Computed values

Task: estimate the r2SCAN result for oxygen vacancy (V_O) close to the interface between amorphous HfO$_{2}$ and amorphous Al$_{2}$O$_{3}$ (0.9 Å into the amorphous HfO2 from interface 1, total charge 0, reaction: among the atoms of the O vacancy + H2, a step that breaks Hf-H, Hf-H and Al-H and forms Hf-H, Hf-H and Al-H) (remark: one path at one site in one model; not checked against measurements).
Answer: energy of the initial state relative to the neutral site alone and H2 in the gas -0.90 eV and energy of the final state relative to the neutral site alone and H2 in the gas -0.90 eV

Q: What does transition-state theory on r2SCAN+rVV10 give for the reaction Ru(tmm)(CO)3 → Ru(tmm)(CO)2* + CO (Ru(tmm)(CO)3 = tricarbonyl(trimethylenemethane)ruthenium) at a full inhibitor layer of 3-hexyne (bound by hexyne + H* → C6H11*; 2.8 per nm²), less one molecule per cell, on Cu$_{2}$O(100) with 5.6 bridging OH per 100 Å² (model for the native oxide on copper) (cell footprint 1.43 nm², gas pressure set to 10 Pa) (remark: not checked against measurements; with estimated vibrations)?
A: The Arrhenius activation energy of the reaction from the adsorbed state (250 °C) is 1.69 eV, the log10 of the prefactor of the reaction from the adsorbed state in s⁻¹ (250 °C) is 11.8, the log10 of the rate constant of the reaction from the adsorbed state in s⁻¹ (250 °C) is -4.5, the log10 of the reverse rate constant in s⁻¹ (250 °C) is 8.5, the Arrhenius activation energy of desorption of the gaseous product (250 °C) is 0.66 eV and the log10 of the prefactor of desorption of the gaseous product in s⁻¹ (250 °C) is 15.8.

Q: What does LAK on r2SCAN geometries give for an O atom (bonded to 1 In and 2 Ga; 2.88 Å from the defect) at an O vacancy holding two H (charge +2; as one H on metal and a hydroxyl; the missing O was bonded to 2 In and 2 Ga; nearest metals Ga at 2.0 Å, In at 2.2 Å, Ga at 2.2 Å, In at 2.7 Å and Ga at 3.4 Å) in indium gallium oxide (amorphous, 3 In per 1 Ga) (remark: such values missed their lab check; a learned potential made the glass)?
A: The quadrupole coupling C_Q of ¹⁷O is 4.54 MHz.

Task: estimate the r2SCAN+rVV10 result for cerium-doped tetragonal-phase HfO$_{2}$ (P42/nmc), doping level 6.25% of cation sites (-1% biaxial strain relative to the polar phase's (111) plane, lowest-energy orientation for this phase, one Hf$_{30}$Ce$_{2}$O$_{64}$ SQS cell) (remark: the tetragonal cell is distorted, and is tetragonal only on average).
Answer: density 9.943 g/cm³ and effective polar phonon frequency 298 cm-1

Q: What does HSE06 on r2SCAN geometries give for a Ga atom (neighbours O at 1.82, 1.83, 1.86 and 1.93 Å; nearest metal Ga at 3.03 Å; 4.93 Å from the defect) at an O vacancy (charge +1; the missing O was bonded to 2 Ga and 1 Zn; nearest metals Ga at 1.9 Å, Zn at 2.0 Å, Ga at 2.2 Å, Ga at 3.2 Å and Ga at 3.5 Å) in gallium zinc oxide (amorphous, 2 Ga per 1 Zn) (remark: a learned potential made the glass; this form is never the stable one in HSE06)?
A: The net s spin on the atom (in its PAW sphere) is 0.002 electrons, the net p spin on the atom (in its PAW sphere) is 0.002 electrons and the net d spin on the atom (in its PAW sphere) is 0.001 electrons.

Task: estimate the ωB97M-V/SMD//B3LYP-D4 result for the second intermediate in Si–O bond cleavage of Si(OSiH$_{3}$)$_{2}$(OCH$_{3}$)-OSiH$_{3}$ (SiO$_{2}$ cluster model) by HF in water (3 further explicit waters, etchant at 1 mol/L, associative path; at this point: adduct).
Answer: Si-O Wiberg bond order (bond to the leaving group) 0.34, intrinsic atomic orbital charge on the central Si 1.92 e, intrinsic atomic orbital charge on the leaving O -0.84 e and Si-F Wiberg bond order (new bond) 0.53

Task: estimate the HSE06 result for Al on C's site next to interstitial H in C in Fd-3m (in its lowest form at each charge).
Answer: relaxation volume (charge 0) 12.1 Å³, slope of the formation energy with tensile biaxial strain in the (001) plane (charge 0, minimum over orientations) -652 meV/%, slope of the formation energy with tensile biaxial strain in the (001) plane (charge 0, maximum over orientations) -573 meV/%, slope of the formation energy with tensile strain under uniaxial stress along [110] (charge 0, minimum over orientations) -366 meV/% and slope of the formation energy with tensile strain under uniaxial stress along [110] (charge 0, maximum over orientations) -201 meV/%

Task: estimate the a collision-limit estimate on PBE0-D3(BJ) result for the gas-phase reaction Sn(NMe2)3(OH) → Sn(NMe2)3 + OH (remark: not checked against measurements).
Answer: log10 of an upper bound on the high-pressure rate constant in s⁻¹ (200 °C) -20.0, log10 of an upper bound on the high-pressure rate constant in s⁻¹ (300 °C) -13.5 and log10 of an upper bound on the high-pressure rate constant in s⁻¹ (400 °C) -8.9